DFT results

According to ωB97M-V/C-PCM//B3LYP-D4, the aqueous reaction with reactants H2O and Si(OH)3(OBF2) and products BF2(OH) and Si(OH)4 (undissociated molecules at 1 mol/L in pure water, no explicit solvent) (remark: checked against only a few measurements) has a Gibbs free energy of reaction at 25 °C of -13.6 kJ mol⁻¹. According to ωB97M-V/C-PCM//B3LYP-D4, the aqueous reaction with reactants Si(OH)2(CH3)(OSiH3) and NH2OH and products Si(OH)2(CH3)(ONH2) and SiH3(OH) (undissociated molecules at 1 mol/L in pure water, no explicit solvent) (remark: checked against only a few measurements) has a Gibbs free energy of reaction at 25 °C of 21.9 kJ mol⁻¹. According to ωB97M-V/SMD//B3LYP-D4, the aqueous reaction H3PO4 + Si(OH)3(OS(O)2(OH)) → Si(OH)3(OP(O)(OH)2) + H2SO4 (undissociated molecules at 1 mol/L in pure water, no explicit solvent) (remark: checked against only a few measurements) has a Gibbs free energy of reaction at 25 °C of -7.0 kJ mol⁻¹ and an electronic energy of reaction of -8.0 kJ mol⁻¹. According to DLPNO-CCSD(T)/CBS//B3LYP-D4 plus ωB97M-V/SMD solvation, HCl + Al(OH)2(NHAl(OH)2(H2O))(H2O) → Al(OH)2(NH2)(H2O) + AlCl(OH)2(H2O) in aqueous solution (undissociated molecules at 1 mol/L in pure water, no explicit solvent) (remark: checked against only a few measurements) has a Gibbs free energy of reaction at 25 °C of -76.2 kJ mol⁻¹. At the DLPNO-CCSD(T)/CBS//B3LYP-D4 plus ωB97M-V/SMD solvation level, the aqueous reaction with reactants H2O2 and SiF(OH)2(OSiH3) and products SiF(OH)2(OOH) and SiH3(OH) (undissociated molecules at 1 mol/L in pure water, no explicit solvent) (remark: checked against only a few measurements) shows a Gibbs free energy of reaction at 25 °C of 35.1 kJ mol⁻¹. At the ωB97M-V/SMD//B3LYP-D4 level, the aqueous reaction with reactants CH3C(O)OOH and GeHF(GeH3)2 and products CH3COOH and GeF(OH)(GeH3)2 (undissociated molecules at 1 mol/L in pure water, no explicit solvent) (remark: checked against only a few measurements) shows a Gibbs free energy of reaction at 25 °C of -379.3 kJ mol⁻¹ and an electronic energy of reaction of -388.7 kJ mol⁻¹. According to LC-ωPBE-D3(BJ)/SMD//B3LYP-D4, the aqueous reaction with reactants SiF3(SnH3) and H2O2 and products SiF3(OSnH3) and H2O (undissociated molecules at 1 mol/L in pure water, no explicit solvent) (remark: checked against only a few measurements) has a Gibbs free energy of reaction at 25 °C of -468.6 kJ mol⁻¹. According to LC-ωPBE-D3(BJ)/SMD//B3LYP-D4, the aqueous reaction HF + Si(OH)3(CH2SiH3) → SiH3(CH3) + SiF(OH)3 (undissociated molecules at 1 mol/L in pure water, no explicit solvent) (remark: checked against only a few measurements; the continuum hydrates HF too weakly) has a Gibbs free energy of reaction at 25 °C of -122.5 kJ mol⁻¹. At the LC-ωPBE-D3(BJ)/SMD//B3LYP-D4 level, the aqueous reaction with reactants H2O2 and GeF(GeH3)3 and products H2O and GeF(GeH3)2(OGeH3) (undissociated molecules at 1 mol/L in pure water, no explicit solvent) (remark: checked against only a few measurements) shows a Gibbs free energy of reaction at 25 °C of -363.7 kJ mol⁻¹. At the LC-ωPBE-D3(BJ)/SMD//B3LYP-D4 level, the aqueous reaction with reactants H2O and Si(SiH3)3(SiH2OH) and products SiH2(OH)2 and SiH(SiH3)3 (undissociated molecules at 1 mol/L in pure water, no explicit solvent) (remark: checked against only a few measurements) shows a Gibbs free energy of reaction at 25 °C of -88.7 kJ mol⁻¹. At the ωB97M-V/C-PCM//B3LYP-D4 level, the aqueous reaction CH3C(O)OOH + GeHF2(SiH3) → CH3COOH + GeF2(OH)(SiH3) (undissociated molecules at 1 mol/L in pure water, no explicit solvent) (remark: checked against only a few measurements) shows a Gibbs free energy of reaction at 25 °C of -380.6 kJ mol⁻¹. At the DLPNO-CCSD(T)/CBS//B3LYP-D4 plus ωB97M-V/SMD solvation level, the aqueous reaction with reactants H2O2 and SiH(OH)(PH2)(SiH3) and products H2O and Si(OH)2(PH2)(SiH3) (undissociated molecules at 1 mol/L in pure water, no explicit solvent) (remark: checked against only a few measurements) shows a Gibbs free energy of reaction at 25 °C of -447.9 kJ mol⁻¹. At the PBE0-D3(BJ)/SMD//B3LYP-D4 level, the aqueous reaction HCl + Si(OH)(SiH3)3 → SiCl(OH)(SiH3)2 + SiH4 (undissociated molecules at 1 mol/L in pure water, no explicit solvent) (remark: checked against only a few measurements) shows a Gibbs free energy of reaction at 25 °C of -89.3 kJ mol⁻¹. According to LC-ωPBE-D3(BJ)/SMD//B3LYP-D4, H2O + SiF3(OS(O)2(OH)) → H2SO4 + SiF3(OH) (in water) (undissociated molecules at 1 mol/L in pure water, no explicit solvent) (remark: checked against only a few measurements) has a Gibbs free energy of reaction at 25 °C of -49.2 kJ mol⁻¹. At the PBE0-D3(BJ)/SMD//B3LYP-D4 level, the aqueous reaction H3PO4 + Ge(OH)3(OGeF3) → P(O)(OH)2(OGeF3) + Ge(OH)4 (undissociated molecules at 1 mol/L in pure water, no explicit solvent) (remark: checked against only a few measurements) shows a Gibbs free energy of reaction at 25 °C of 14.8 kJ mol⁻¹. At the ωB97M-V/SMD//B3LYP-D4 level, the aqueous reaction H2O + Ge(OH)3(NHGe(OH)3) → Ge(OH)3(NH2) + Ge(OH)4 (undissociated molecules at 1 mol/L in pure water, no explicit solvent) (remark: checked against only a few measurements) shows a Gibbs free energy of reaction at 25 °C of -22.6 kJ mol⁻¹ and an electronic energy of reaction of -1.1 kJ mol⁻¹.